Calculated properties

We ran r2SCAN+U on Cr2F5 (space group C2/c) and found that its mean Bader basin volume V<sub>Bader</sub> of Cr is 9.6 Å3 and its mean Bader basin volume V<sub>Bader</sub> of F is 14.0 Å3.
When BrO<sub>5</sub>Rb<sub>11</sub> (space group C2/m, no. 12) is calculated with HSE06, the calculated E<sub>g</sub> is 1.6 eV.
We ran r2SCAN on Mg2TaNi3Sb3 (space group Cc) and found that its C<sub>11</sub> is 207 GPa, its C<sub>12</sub> is 62.9 GPa, its C<sub>13</sub> is 63.8 GPa, its C<sub>22</sub> is 208 GPa, its C<sub>23</sub> is 65.7 GPa and its C<sub>33</sub> is 209 GPa.
When KNa4CuO2S (space group P4/mmm) is calculated with r2SCAN, the K 3p orbital occupancy per atom is 5.9, the occupied K 3p band center relative to the valence band maximum is -13.25 eV, the Cu 3d orbital occupancy per atom is 9.5, the occupied Cu 3d band center relative to the valence band maximum is -1.42 eV, the O 2p orbital occupancy per atom is 5.3 and the occupied O 2p band center relative to the valence band maximum is -2.47 eV.